Computed values

At the DFT-r2SCAN level, Au2NaAg5 (space group Cmmm) shows a theoretical band gap of 0.00 eV.
According to PET-OMAD-S+D3(BJ) (machine-learned potential), KSbTe2 (space group R-3m) has a bulk modulus of 34 GPa.